Crystal & System & Theory & Remark & Thermochemical onset at 0 K [eV] \\
\hline
gas-phase dissociative attachment (e + PCl₂(SH) → SH + PCl₂⁻) & - & B2GP-PLYP-D3(BJ)//ωB97X-D3(BJ) & not checked against measurements & 1.03 \\
gas-phase dissociative electron attachment e⁻ + AlH3(OMe2) → AlH3⁻ + Me2O & - & ωB97M-V//ωB97X-D3(BJ) & not checked against measurements & 0.71 \\
gas-phase ion-pair formation e⁻ + GeH3Me → GeH2Me⁺ + H⁻ + e⁻ & - & PBE0-D3(BJ)//ωB97X-D3(BJ) & not checked against measurements & 10.20 \\
reaction SiHCl₃(g) + e⁻ → SiCl₃⁺(g) + H(g) + 2e⁻ & - & PBE0-D3(BJ)//ωB97X-D3(BJ) & not checked against measurements & 11.64 \\
electron-impact ion-pair formation from gas-phase W(NH₃) giving NH₃⁺ + W⁻ & - & ωB97M-V//ωB97X-D3(BJ) & not checked against measurements & 10.24 \\
gas-phase dissociative ionization e⁻ + As(NMe2) → As⁺ + NMe2 + 2 e⁻ & - & ωB97M-V//ωB97X-D3(BJ) & not checked against measurements; a ground state's spin is unsure; an atom's spin-orbit lowering may be too small & 11.81 \\
the gas-phase dissociative ionization e⁻ + (SiF3)2O → SiF3O + SiF3⁺ + 2 e⁻ & parent molecule: hexafluorodisiloxane & CCSD(T)//ωB97X-D3(BJ) & not checked against measurements & 15.61 \\
gas-phase EI fragmentation pathway InCl₂Br + e⁻ → InClBr + Cl⁺ + 2e⁻ & - & B2GP-PLYP-D3(BJ)//ωB97X-D3(BJ) & not checked against measurements & 16.46 \\